compound; symmetry; case; method; remark; result
InAl₂; C2/m, No. 12; -; PBEsol; -; formation energy 0.1 eV/atom
Ta2GaGe; R3m; -; r2SCAN; -; volume 17 Å³/atom
BeZn₂Te₃; P3m1, No. 156; -; r2SCAN; without LO-TO splitting; highest zone-center phonon 461 cm-1
ordered CdS₀.₇₅Se₀.₂₅; Pmm2, No. 25; -; HISS; -; calculated smallest direct gap 2.271 eV
PtNi₃Al₄; Im-3m, No. 229; -; HSE06; -; volume 13 Å³/atom
TaRhAgCu; F-43m; -; WC; -; volume 15 Å³/atom
Al₆AsN₅; P31m, No. 157; -; PET-OMat-S+D3(BJ) (machine-learned potential); -; "transverse speed of sound in a polycrystal 5.097 km/s; elastic Debye temperature 739.3 K"
MgGaAlS₂Te₂; P1, No. 1; -; PBEsol; -; formation energy -0.7 eV/atom
TaV₃WRu; Imm2, No. 44; -; r2SCAN; -; formation energy -0.2 eV/atom
Y2CuAg; Amm2; -; r2SCAN; -; "density of states within about 0.2 eV of the Fermi level 0.820 states/eV per atom; mean Fermi velocity 3.532 10⁵ m/s"
ordered Ge₀.₃Si₀.₇; I-4m2, No. 119; -; PBEsol; -; volume 21 Å³/atom
K₂PtSe₂; Immm, No. 71; -; WC; -; calculated smallest direct gap 1.453 eV
Ni₂CuAg₅; P2/m, No. 10; -; PBEsol; doubtful; spin polarisation near the Fermi level -20.54 %
LaPd₂Sb; R-3m, No. 166; -; PET-OMAD-S (machine-learned potential); -; lowest optical phonon at the zone centre (negative if imaginary) 36.23 cm⁻¹
Ca₂MgCo₂; Immm, No. 71; fixed Ca₂MgRh₂ cell; PBEsol; without LO-TO splitting; highest zone-center phonon 236 cm-1
AuIn3P2Te2; P-4m2; -; PBEsol; -; formation energy -0.2 eV/atom
Sc₂RuCd₂; I4/mmm, No. 139; -; r2SCAN; -; volume 19 Å³/atom
Ni₂AuIn; P4/mmm, No. 123; -; HSE06; -; bulk modulus 157 GPa
elpasolite Cs₂KAlF₆; -; -; PET-OMat-S (machine-learned potential); -; volume 18 Å³/atom
LiZrSe₂; P-3m1, No. 164; +1.5% uniaxial deformation along [0001], cell otherwise fixed; MACE-MPA-0 (machine-learned potential); -; lowest optical phonon at the zone centre (negative if imaginary) 125.2 cm⁻¹
Cu₃Sn; P6₃/mmc, No. 194; biaxially strained by +1% in the (0001) plane; PET-OMAD-S (machine-learned potential); without LO-TO splitting; highest zone-center phonon 217 cm-1
Cd₃STe₂; Imm2, No. 44; -; Hartree-Fock; -; calculated band gap 7.0 eV
Cs₂SnHgBr₆; R-3, No. 148; biaxially strained by +3.6% in the (0001) plane; HSE06; -; "lattice constant a 8.408 Å; lattice constant c 18.92 Å; density 4.579 g/cm³; mean distance to the nearest neighbour 3.077 Å; shortest distance from Cs to its first shell of neighbours 3.899 Å; longest distance from Cs to its first shell of neighbours 4.510 Å"
Nb3W2Mo2; R-3m; -; WC; -; density of states within about 0.2 eV of the Fermi level 0.537 states/eV per atom